compound & symmetry & case & method & remark & result \\
\hline
RhV$_{4}$S$_{8}$ & #2 & (1$\bar{1}$0)-oriented surface & DFT-r2SCAN & on (1−10), next to Rh & r2SCAN H$_{2}$* dissociation barrier 0.22 eV; r2SCAN transition-state energy for H$_{2}$ dissociation -0.27 eV; r2SCAN dissociative adsorption energy of H$_{2}$ (adjacent fragments) -0.46 eV \\
W7Zn & Im-3m & (110) surface & DFT-r2SCAN & on the W3Zn side of (110), next to W & r2SCAN H$_{2}$* dissociation barrier 0.04 eV; r2SCAN dissociative adsorption energy of H$_{2}$ (adjacent fragments) -1.75 eV; r2SCAN transition-state energy for H$_{2}$ dissociation -0.69 eV \\
La6SnTe7 & P21 & (100) surface & DFT-r2SCAN & on (100), next to La and Sn & r2SCAN H$_{2}$* dissociation barrier 0.11 eV; r2SCAN transition-state energy for H$_{2}$ dissociation -0.06 eV; r2SCAN dissociative adsorption energy of H$_{2}$ (adjacent fragments) -0.31 eV \\
Pd$_{4}$InAl & #11 & (001)-oriented surface & DFT-r2SCAN & on (001), next to Pd & r2SCAN H$_{2}$* dissociation barrier 0.31 eV; r2SCAN H$_{2}$(g) dissociative chemisorption barrier 0.18 eV; r2SCAN dissociative adsorption energy of H$_{2}$ (adjacent fragments) -0.92 eV; r2SCAN transition-state energy for H$_{2}$ dissociation 0.18 eV \\
NbGaGe & #43 & (110)-oriented surface & DFT-r2SCAN & on (110), next to Nb & r2SCAN H$_{2}$* dissociation barrier 0.24 eV; r2SCAN transition-state energy for H$_{2}$ dissociation -0.21 eV \\
Rh$_{2}$InGa & #225 & (110)-oriented surface & DFT-r2SCAN & on (110), next to Rh & r2SCAN H$_{2}$* dissociation barrier 0.03 eV; r2SCAN transition-state energy for H$_{2}$ dissociation -0.50 eV; r2SCAN dissociative adsorption energy of H$_{2}$ (adjacent fragments) -0.55 eV \\
ZrPtSn & F-43m & (110) surface & DFT-r2SCAN & on (110), next to Zr & r2SCAN H$_{2}$* dissociation barrier 0.04 eV; r2SCAN transition-state energy for H$_{2}$ dissociation -0.55 eV \\
M'-YTaO4 & P2/c & (010) surface & DFT-r2SCAN & on (010), next to O and Y & r2SCAN H$_{2}$* dissociation barrier 1.68 eV; r2SCAN H$_{2}$(g) dissociative chemisorption barrier 1.56 eV; r2SCAN dissociative adsorption energy of H$_{2}$ (adjacent fragments) 1.41 eV; r2SCAN transition-state energy for H$_{2}$ dissociation 1.56 eV \\
Ni$_{5}$Zn$_{3}$GaAs & #160 & (0001)-oriented surface & DFT-r2SCAN & on the second side of (0001), next to Ni & r2SCAN H$_{2}$* dissociation barrier 0.31 eV; r2SCAN transition-state energy for H$_{2}$ dissociation -0.20 eV \\
CaPdAs & #62 & (101)-oriented surface & DFT-r2SCAN & on (101), next to Pd & r2SCAN H$_{2}$* dissociation barrier 0.24 eV; r2SCAN dissociative adsorption energy of H$_{2}$ (adjacent fragments) -0.16 eV; r2SCAN transition-state energy for H$_{2}$ dissociation 0.13 eV \\
KW$_{3}$Te$_{3}$ & #148 & (10$\bar{1}$1)-oriented surface & DFT-r2SCAN & on (10−11), next to K and W & r2SCAN H$_{2}$* dissociation barrier 0.28 eV; r2SCAN dissociative adsorption energy of H$_{2}$ (adjacent fragments) -1.10 eV; r2SCAN transition-state energy for H$_{2}$ dissociation -0.11 eV \\
FeNiGa6 & Pmn21 & (111) surface & DFT-r2SCAN & on the FeGa2 side of (111), next to Fe & r2SCAN H$_{2}$* dissociation barrier 0.09 eV; r2SCAN transition-state energy for H$_{2}$ dissociation -0.72 eV; r2SCAN dissociative adsorption energy of H$_{2}$ (adjacent fragments) -0.72 eV \\
Ni$_{3}$Ga$_{3}$Al & #230 & (110)-oriented surface & DFT-r2SCAN & on the Ni3Ga2Al2 side of (110), next to Ni & r2SCAN H$_{2}$* dissociation barrier 0.10 eV; r2SCAN transition-state energy for H$_{2}$ dissociation -0.08 eV \\
MoAlSi & #43 & (010)-oriented surface & DFT-r2SCAN & on (010), nearest to Mo & r2SCAN H$_{2}$* dissociation barrier 0.06 eV; r2SCAN transition-state energy for H$_{2}$ dissociation -0.71 eV; r2SCAN dissociative adsorption energy of H$_{2}$ (adjacent fragments) -1.03 eV \\
La4IrO7 & C2/m & (20-1) surface & DFT-r2SCAN & on (20−1), next to La and O & r2SCAN H$_{2}$* dissociation barrier 0.39 eV; r2SCAN H$_{2}$(g) dissociative chemisorption barrier 0.3 eV; r2SCAN dissociative adsorption energy of H$_{2}$ (adjacent fragments) 0.27 eV; r2SCAN transition-state energy for H$_{2}$ dissociation 0.30 eV \\
TiNi$_{15}$Cu$_{14}$H$_{16}$ & #75 & (001)-oriented surface & DFT-r2SCAN & on the second side of (001), next to Ni & r2SCAN H$_{2}$* dissociation barrier 0.51 eV; r2SCAN H$_{2}$(g) dissociative chemisorption barrier 0.27 eV; r2SCAN dissociative adsorption energy of H$_{2}$ (adjacent fragments) 0.22 eV; r2SCAN transition-state energy for H$_{2}$ dissociation 0.27 eV \\
Y$_{13}$HfGe$_{7}$Se$_{7}$ & #146 & (3$\bar{1}$$\bar{2}$4)-oriented surface & DFT-r2SCAN & on the first side of (3−1−24), next to Ge and Hf & r2SCAN H$_{2}$* dissociation barrier 0.27 eV; r2SCAN transition-state energy for H$_{2}$ dissociation -0.08 eV; r2SCAN dissociative adsorption energy of H$_{2}$ (adjacent fragments) -0.15 eV \\
HoCu4Ag (111) & F-43m & - & DFT-r2SCAN & on the Ho side of (111), nearest to Cu and Ho & r2SCAN H$_{2}$* dissociation barrier 0.38 eV; r2SCAN H$_{2}$(g) dissociative chemisorption barrier 0.23 eV; r2SCAN transition-state energy for H$_{2}$ dissociation 0.23 eV \\
Sr2TaO4 & I4/mmm & (001) surface & DFT-r2SCAN & on (001), next to Sr & r2SCAN H$_{2}$* dissociation barrier 0.67 eV; r2SCAN H$_{2}$(g) dissociative chemisorption barrier 0.61 eV; r2SCAN dissociative adsorption energy of H$_{2}$ (adjacent fragments) -1.08 eV; r2SCAN transition-state energy for H$_{2}$ dissociation 0.61 eV \\
Ni4N & Pm-3m & (100) surface & DFT-r2SCAN & on the Ni side of (100), next to Ni & r2SCAN H$_{2}$* dissociation barrier 0.09 eV; r2SCAN dissociative adsorption energy of H$_{2}$ (adjacent fragments) -1.19 eV; r2SCAN transition-state energy for H$_{2}$ dissociation -0.77 eV \\